## NiS6F2 in C2/m
HISS results
remark: not the ground state
calculated max. energy gap near EF: 2.790 eV
calculated energy gap between occupied and unoccupied states: 2.790 eV
largest atomic spin magnetic moment: 1.779 Bohr magnetons

## CdZn3S2Se2 in R3m, neutral Se vacancy (next to 1 Cd and 3 Zn), 32-atom cell, from the pure elements
PBEsol results
formation energy E_f: 3.31 eV

## PtSeTe in P21/m
LDA results
density of states N(E) averaged over approximately EF ± 0.4 eV: 0.351 states/eV per atom

## ZnCdGePbAs4 in C2
LDA results
density of states N(E) averaged over approximately EF ± 0.4 eV: 0.192 states/eV per atom

## HgPtCl6 in C2/m
rVV10 results
remark: without LO-TO splitting
highest Γ-point phonon frequency: 309 cm⁻¹

## Cu3Sn in P63/mmc, (11-20)-oriented surface, 8.2 Å film
LDA results
density of states N(E) averaged over approximately EF ± 0.2 eV: 0.395 states/eV per atom

## Hf2Ge in I4/mcm, (101) surface, 8.2 Å film
PBEsol results
E_surf: 2.20 J m⁻²

## lacroixite (NaAlPO4F), neutral O self-interstitial (O_i), 48-atom cell, from the pure elements
PBEsol results
formation energy E_f: 2.18 eV

## Mg2VBr6 in C2/m, sheet, 2 layers
HSE06+D3(BJ) results
largest atomic spin magnetic moment: 2.679 Bohr magnetons

## Pb4SnSe2Te3 in Fmm2
r²SCAN results
remark: doubtful: the k-mesh, or the interpolation on it, may be too coarse
cell parameter a: 6.307 Å
unit cell dimension b: 6.395 Å

## Cu3AgZn2Sn2S8 in P1
PET-OMat-S (machine-learned potential) results
Voigt–Reuss–Hill shear modulus: 22.65 GPa
Young's modulus E in the Hill approximation: 60.47 GPa
ω_max(Γ) of the simulation cell: 329.9 cm⁻¹
energy relative to the composition-weighted average of Cu2ZnSnS4 and Ag2ZnSnS4 in their Pmc21 forms: 4.962 meV per atom
Poisson's ratio (Voigt–Reuss–Hill average): 0.335
longitudinal acoustic velocity (polycrystalline average): 4.491 km s⁻¹

## Na2TiGeO5 in P4/nmm, Sb on the Ge site (SbGe), 1 in 4
r²SCAN+D3(BJ)-ATM results
substitution energy: 3.21 eV

## indium pyrosilicate in C2/m, Sb on the In site (SbIn), 1 in 10
r²SCAN+SOC results
substitution energy: 2.16 eV

## CaIr2In7 in I4/mmm, (1 0 0)-oriented surface, 9.1 Å film
r²SCAN results
E_surf: 0.88 J m⁻²

## distrontium silicate in Fddd
r²SCAN+rVV10 results
remark: doubtful: it includes the strain energy of another functional's geometry
formation energy: -3.32 eV per atom
observed: Sr2SiO4 (orthorhombic, Pnma): formation enthalpy = -2305 kJ/mol (298 K)

## gold in Im-3m, substitutional Sc atom (ScAu), 1 in 32
SOGGA results
density of states N(E) averaged over approximately EF ± 0.4 eV: 0.278 states/eV per atom